[PBEsol] Ga₂AlAs₃ [C222₁]: average electron effective mass = 0.06 m₀
[HSEsol] NaInS₂ [P3m1]: average electron effective mass = 0.21 m₀
[r2SCAN+SOC] InGa₃Al₂P₆ [Cm]: average electron effective mass = 0.38 m₀
[r2SCAN+D3(BJ)] Cd₂Al₂S₂Se₃ [P3̄m1]: average electron effective mass = 0.32 m₀
[r2SCAN+rVV10] Sc₂Si₂Se₇ [C2/m]: average electron effective mass = 0.32 m₀
[PBEsol+D3] BaAlGaO₄ [Cc]: average electron effective mass = 0.40 m₀
[SOGGA] CaSn₂Br₆ [R3̄m]: average electron effective mass = 0.41 m₀
[MS0] Ba₂ZrSnO₆ [P4/mmm]: average electron effective mass = 0.32 m₀